Calculated properties

r2SCAN with the gap of G0W0@r2SCAN, with independent particles gives orthorhombic RuSi₂ (#64) (gap: G0W0) a largest principal static electronic refractive index n(0) of 4.21 and a single-oscillator energy E0 of 3.5 eV.

Meep, on r2SCAN gives hexagonal CuSiY (#194) a WGP extinction ratio at 365 nm of 21.6 dB and a 365 nm transmittance as a wire-grid polarizer of 67 %.

an optimally tuned hybrid (PBE-based) gives rhombohedral ordered MgTe₀.₂₅Se₀.₇₅ (#160) a tuned percentage of short-range HF exchange of 44.8 % and a Wannier spread Ω of the orbital used for tuning of 2.78 Å².

r2SCAN+rVV10 predicts that the (20-21) surface of D019 Ti3In (P63/mmc) has a γ_surf of 1.9 J m-2.

r2SCAN+U predicts that γ-CuMoO4 (P-1) (remark: without scattering by spins) has a lattice thermal conductivity along the a axis at 300 K from the Boltzmann transport equation with r2SCAN+U of 3.76 W m⁻¹ K⁻¹, a b-axis κL at 300 K from the phonon BTE with r2SCAN+U of 2.03 W m⁻¹ K⁻¹, a c-axis lattice thermal conductivity at 300 K from the Boltzmann transport equation with r2SCAN+U of 2.63 W m⁻¹ K⁻¹, a phonon thermal conductivity κph in the direction where it is highest, from the Boltzmann equation with r2SCAN+U at 300 K of 3.98 W m⁻¹ K⁻¹ and an average lattice thermal conductivity of the isotopically pure crystal at 300 K (BTE, r2SCAN+U) of 3.02 W m⁻¹ K⁻¹.

HSE06 hybrid DFT gives orthorhombic AgCKO₃ (#73) a theoretical Eg^dir of 3.84 eV.

r2SCAN meta-GGA predicts that rhombohedral C₂Ta₂Zr (#166) has a K0 of 252 GPa.

HSEsol gives orthorhombic Cu₃S₂TaTe₂ (#35) a theoretical Eg^dir of 2.50 eV, a theoretical E_gap with SO coupling of 1.84 eV, a mass density of 6.18 g cm⁻³ and an energy above the lowest-energy combination of other phases of 30 meV per atom.

r2SCAN+rVV10 predicts that the (111) surface of Fe5B2 (Cmmm) has a γ_surf of 2.9 J m-2.

r2SCAN meta-GGA predicts that orthorhombic CuHfIr (#62) has a K0 of 186 GPa.

r2SCAN meta-GGA gives rhombohedral B₂O₆ScSm (10-14) (#148) (remark: 4f levels left out) an ionization potential (IP) of 6.3 eV.

r2SCAN meta-GGA predicts that triclinic P₈Ra (#2) has a K0 of 41 GPa.

r2SCAN meta-GGA gives orthorhombic PtSi₂ (#58) an E_f of -0.4 eV atom⁻¹.

Meep, on r2SCAN gives monoclinic N₅Sr₂W₂ (#12) (gap: HSE06, wavelength: 365, period: 100, width: 30, height: 150) a WGP extinction ratio at 365 nm of 9.6 dB and a 365 nm transmittance as a wire-grid polarizer of 79 %.

r2SCAN meta-GGA predicts that the (110) surface of Ru3Si7 (Im-3m) has a vacuum work function of 4.6 eV.

HSE06 hybrid DFT predicts that hexagonal As₂Ba₂Mn₂O (#194) has a theoretical band gap Eg of 1.6 eV.